Calculated properties

MACE-MPA-0 (machine-learned potential) run on Sr3Al3Si2TaO14 (P321), neutral O interstitial, 46-atom cell, from the pure elements finished: formation energy = 1.18 eV
PBE run on fcc nickel, neutral native nickel interstitial (Ni_i), vs. pure elements, 27 atoms/cell finished: formation energy = 5.43 eV